First-principles data

Task: estimate the r2SCAN result for LiAgF2 (R-3m).
Answer: formation energy from the elements -2.14 eV/atom

Task: estimate the r²SCAN+rVV10 result for La5Bi4Se (Immm).
Answer: formation energy from the elements -1.49 eV/atom

Task: estimate the r2SCAN result for Sc3ZnGa2 (Cmcm, orthorhombic).
Answer: formation energy from the elements -0.57 eV/atom

Q: What does r2SCAN give for Pr2AsSe (R-3m) (no spin)?
A: The formation energy from the elements is -2.01 eV/atom.

Q: What does r2SCAN give for Mn3Al2Ge (P4/mmm, tetragonal)?
A: The formation energy from the elements is -0.21 eV/atom.

Task: estimate the r2SCAN result for Hf12Mo4C15F (R3m, rhombohedral) (treated as non-magnetic).
Answer: formation energy from the elements -0.90 eV/atom

Task: estimate the r2SCAN result for PrScS3 (Pnma, orthorhombic).
Answer: formation energy from the elements -2.32 eV/atom

Q: What does B3LYP give for Zn15SnO16 (Cm, monoclinic)?
A: The formation energy from the elements is -1.60 eV/atom.

Q: What does r²SCAN+rVV10 give for Ca5Nb4O15 (P-3m1, trigonal)?
A: The formation energy from the elements is -3.17 eV/atom.

Q: What does r²SCAN+rVV10 give for RbSbSe2 (P-1)?
A: The formation energy from the elements is -0.82 eV/atom.

Q: What does r2SCAN give for ordered In0.875Ga0.125AsF6 (R-3, rhombohedral)?
A: The formation energy from the elements is -2.24 eV/atom.

Q: What does PBEsol give for Ti2CoNi (P4/mmm, tetragonal)?
A: The formation energy from the elements is -0.38 eV/atom.